DFT results

tetragonal AuGaMg2Sr (space group I4mm), Zn incorporated on the Mg sublattice, 1/10 substitution by HSE06 -> density of electronic states g(E) within roughly 0.4 eV on either side of the Fermi level 0.479 states/eV per atom
orthorhombic AlAs2B4P2Sb (space group Imm2) by LDA -> density of electronic states g(E) within roughly 0.4 eV on either side of the Fermi level 0.119 states/eV per atom
triclinic Au3GeLa (space group P1), Sb incorporated on the Ge sublattice, 1/7 substitution by r2SCAN -> density of electronic states g(E) within roughly 0.4 eV on either side of the Fermi level 0.420 states/eV per atom
tetragonal Au12InPd3 (space group P4/mmm), neutral antisite In on the Pd sublattice (site 1 of 2), 32-site supercell by r2SCAN+SOC -> density of electronic states g(E) within roughly 0.4 eV on either side of the Fermi level 0.341 states/eV per atom